crystal & functional & remark & S-I distance (centre to ligand) [Å] & intrinsic atomic orbital charge on the central S [e] & Bader charge on the central S [e] \\
\hline
gaseous SI & PBE0-D3(BJ) & spin-orbit coupling is treated only roughly & 2.298 & -0.20 & -0.20 \\
gaseous SI2 & PBE0-D3(BJ) & - & 2.373 & -0.14 & -0.22 \\